DFT results

| Formula | Space group | Case | Theory | E_form [eV] |
|---|---|---|---|---|
| Ni₆TlAlN₂ | P4/mmm, No. 123 | neutral point defect V_Ni (14-fold site), 40-atom simulation cell, with respect to the elemental phases | PBEsol | 0.80 |
| TiMoSe₂Te₂ | P-6m2, No. 187 | neutral point defect V_Mo, 24-atom simulation cell, with respect to the elemental phases | LDA | 5.10 |